Simulation summary

Crystal; Space group; Case; Functional; Result
Hf2Au; I4/mmm; +1.6% biaxial strain in the (001) plane; GGA-PBEsol; "in-plane ρ0 × λ (⊥ c) 19.52 10⁻¹⁶ Ω m²; c-axis resistivity scaling figure of merit (ρ0λ) 23.72 10⁻¹⁶ Ω m²; energy difference ΔE with respect to the unstrained lattice 4.534 meV/atom; average in-plane stress (tensile positive) 2.176 GPa"
Ti2CN; P4/mmm, tetragonal; in the Zr2CN lattice; GGA-PBEsol; "in-plane ρ0 × λ (⊥ c) 10.93 10⁻¹⁶ Ω m²; c-axis resistivity scaling figure of merit (ρ0λ) 10.33 10⁻¹⁶ Ω m²"